Computed values

monoclinic HfN2Zr (space group C2/m, monoclinic) was studied in PET-OMAD-S (machine-learned potential) (remark: without LO-TO splitting), where its highest phonon wavenumber at q = 0 (without LO–TO splitting) equals 503 cm-1.
Within PBE+D3(BJ), rhombohedral BiO2Rb (space group R-3m, rhombohedral) (remark: without LO-TO splitting) is found to have a highest phonon wavenumber at q = 0 (without LO–TO splitting) of 384 cm-1.
AgAsO3 (space group R3m) was studied in SevenNet-l3i5 (machine-learned potential) (remark: without LO-TO splitting), where its highest phonon wavenumber at q = 0 (without LO–TO splitting) equals 840 cm-1.
Within MACE-MPA-0 (machine-learned potential), orthorhombic Ag5NbSn2 (space group Pmm2, orthorhombic) (remark: without LO-TO splitting) is found to have a highest phonon wavenumber at q = 0 (without LO–TO splitting) of 157 cm-1.
tetragonal KLaO6Sn2 (space group P4/mmm, tetragonal) was studied in GGA-PBEsol (remark: without LO-TO splitting), where its highest phonon wavenumber at q = 0 (without LO–TO splitting) equals 732 cm-1.
Ruddlesden-Popper O4Sr2Zr (space group I4/mmm, tetragonal) was studied in CHGNet 0.3.0 (machine-learned potential) (remark: without LO-TO splitting), where its highest phonon wavenumber at q = 0 (without LO–TO splitting) equals 544 cm-1.
orthorhombic IrNiSi2 (space group Pmn2_1, orthorhombic) was studied in PET-OMat-S (machine-learned potential) (remark: without LO-TO splitting), where its highest phonon wavenumber at q = 0 (without LO–TO splitting) equals 456 cm-1.
Cs3Na2Br5 (space group I4/mmm) was studied in GGA-PBE (remark: without LO-TO splitting), where its highest phonon wavenumber at q = 0 (without LO–TO splitting) equals 144 cm-1.
tetragonal Al2Co (space group I4/mmm, tetragonal) was studied in RPBE (remark: without LO-TO splitting), where its highest phonon wavenumber at q = 0 (without LO–TO splitting) equals 458 cm-1.
Within LDA, SbScSeTe2 (space group R3m) (remark: without LO-TO splitting) is found to have a highest phonon wavenumber at q = 0 (without LO–TO splitting) of 245 cm-1.
Within GGA-PBE, YAl3N4 (space group Cmmm) (+1.5% biaxial strain in the (001) plane) (remark: without LO-TO splitting) is found to have a highest phonon wavenumber at q = 0 (without LO–TO splitting) of 702 cm-1.
orthorhombic FeMnNi2P2 (space group Pmn2_1, orthorhombic) was studied in PET-OMat-S (machine-learned potential) (remark: without LO-TO splitting), where its highest phonon wavenumber at q = 0 (without LO–TO splitting) equals 420 cm-1.